the rupture of the Si–N linkage upon OH⁻ attack on Si(OH)3–NH2 (a molecular model of silicon nitride) in aqueous media (1 further explicit water, etchant at 1 mol/L, associative path) was studied in DLPNO-CCSD(T)/CBS//B3LYP-D4 plus ωB97M-V/SMD solvation (remark: this method missed its lab check; with so few waters the separated reactants lie too high, so the etchant seems too reactive; ωB97M-V's Si-N barriers are far below those from measured etch rates), where its activation free energy at 25 °C (largest rise from the reactants or any earlier minimum) equals 50.6 kJ mol⁻¹ and its log10 of the per-bond transition state theory rate in s⁻¹ at 25 °C in 1 M etchant equals 3.9.

The reaction O-H* + HfCl4 → O-HfCl3* + HCl at a full inhibitor layer of pyrrole (bound by pyrrole + OH* → C4H4N* + H2O; 3.3 per nm²), less one molecule per cell, on amorphous HfO2 with 6.7 OH/nm² (1.19 nm² supercell) was studied in rev-vdW-DF2//r2SCAN+rVV10 (remark: not checked against measurements; one patch of a glass that a learned potential made), where its E_TS relative to the separated reactants equals -0.54 eV, its E_a from the adsorbed state equals 1.32 eV, its ΔE_TS = E_TS(with inhibitor) − E_TS(without inhibitor), best site on each surface equals 0.78 eV, its reaction energy to the adsorbed products, relative to the separated reactants equals -0.73 eV and its reaction energy from the separated reactants to the separated products equals -0.52 eV.

The reaction Si* + F* + H2O(g) → Si(OH)* + HF(g) at a top Si atom (originally bonded to 3 O and 1 F) on α-cristobalite SiO2(101) with an F coverage of 4.9 nm⁻² (1.63 nm² surface cell) was studied in r2SCAN+rVV10 (remark: not checked against measurements), where its energy change on ligand uptake equals 0.36 eV.

An O atom (neighbours Zn at 2.06 Å (which has 4 O), Zn at 2.06 Å (4 O), In at 2.17 Å (5 O), In at 2.19 Å (5 O); 2.94 Å from the defect) at an O vacancy holding one H (charge 0; as H on metal; the missing O was bonded to 3 In and 1 Ga; nearest metals Ga at 2.2 Å, In at 2.4 Å, In at 2.5 Å, In at 2.6 Å and Zn at 3.1 Å) in amorphous InGaZnO_x (In/Ga/Zn molar ratio 1/2/1) was studied in r2SCAN meta-GGA (remark: not checked against measurements; a learned potential made the glass; it may ionize in a larger cell; this form is never the stable one in HSE06), where its isotropic ¹⁷O hyperfine constant a_iso equals -105 MHz, its principal ¹⁷O hyperfine coupling constant of smallest magnitude equals -90.0 MHz, its ¹⁷O hyperfine tensor eigenvalue of second-largest magnitude equals -91.0 MHz and its largest-magnitude ¹⁷O A-tensor principal component equals -134 MHz.

CF4 adsorbed on a free monolayer of h-BN (coverage 0.74 per nm², intact) was studied in r2SCAN+rVV10, where its closest-contact distance between adsorbate F and surface B atoms not bonded to each other equals 3.15 Å and its maximum adsorption-induced C–F bond length change equals -0.001 Å.

A C atom (in C8H23N4Zr; bonded to 3 H and N; one of 7 alike) of reacted Zr(NMe2)4 (split into C8H23N4Zr (on W) and H (on W)) on clean W(110) (adsorbate coverage of 0.88 per nm²) was studied in r2SCAN ΔSCF on r2SCAN+rVV10 geometries (remark: its lab check passed, but had no case like this; other products may be lower), where its C 1s XPS peak position on a Fermi-referenced binding-energy scale calibrated with one measured line equals 285.47 eV.

Within harmonic transition-state theory on rev-vdW-DF2, NH3* → NH2* + H* on Ru(10-15) precovered with 5.9 C2H5/nm² (surface cell area 1.35 nm²) (remark: this method missed its lab check on clean surfaces' barriers; the layer rearranges into a lower form than its reference; the layer has a lower arrangement that the search missed; the layer rearranges into a higher form than its reference, and a lower one may exist; the search may have missed a lower arrangement of the layer) is found to have a common logarithm of the rate constant of the back reaction in s⁻¹ per site, at 300 °C and unit coverages of 1.9.

An In atom (bonded to 5 O; 3.75 Å from the defect) at an O vacancy (charge 0; the missing O was bonded to 3 In and 1 Ga; nearest metals In at 1.6 Å, In at 2.2 Å, In at 2.5 Å, Ga at 2.6 Å and Zn at 3.4 Å) in InGaZnO4 in a low-density amorphous state at 4.75 g/cm³ was studied in r2SCAN meta-GGA (remark: such values missed their lab check, which had only other elements; a learned potential made the glass), where its C_Q(¹¹⁵In) equals 266 MHz and its quadrupolar asymmetry equals 0.45.

Within r2SCAN meta-GGA, L12 Al3Zr(111) with 7.8 O atoms per nm², deposited at random and annealed (mean value from 2 model surfaces, 116 Å² per periodic surface cell) is found to have an average interfacial Al-O bond length (added atoms to substrate) of 1.80 Å and an average interfacial Zr-O bond length (added atoms to substrate) of 2.12 Å.

Within r2SCAN meta-GGA, an O atom (bonded to 3 In; 3.94 Å from the defect) at interstitial H (charge -1; as H on metal; nearest metals In at 1.9 Å, In at 2.0 Å, In at 2.9 Å, In at 3.1 Å and In at 3.1 Å) in amorphous In2O3 (remark: not checked against measurements; a learned potential made the glass; usually not the lowest form at this charge; without the cell's charged background, about 0.2 eV higher per unit of positive charge; with the core hole its sign may differ) is found to have an O 1s binding energy shift in the initial-state approximation, relative to the O mean in the pristine film of 0.18 eV and an initial-state O 1s core-level shift (CLS) from the same atom's binding energy in the pristine structure of 0.04 eV.

a lone rhodium adatom at an A step on Rh(111) whose edge has tungsten in every second site was studied in transition-state theory on RPBE with PBEsol's prefactor (remark: the same calculation in r2SCAN+rVV10 missed its lab check on barriers; the added element's arrangement is assumed), where its k_hop,down per path (T = 25 °C) equals 7.3e+06 s⁻¹, its k_hop,down per path (T = 100 °C) equals 9.4e+07 s⁻¹, its k_hop,down per path (T = 250 °C) equals 1.7e+09 s⁻¹ and its k_hop,down per path (T = 400 °C) equals 8.7e+09 s⁻¹.

Within r2SCAN meta-GGA, an O vacancy holding one H in amorphous In-Zn oxide (In:Zn = 1:2) (two H–Zn bonds (1.63 Å, 1.75 Å), first O neighbour of H at 2.62 Å, defect in the 0 charge state) (remark: a learned potential made the glass) is found to have a Q_B(H) of -0.46 e.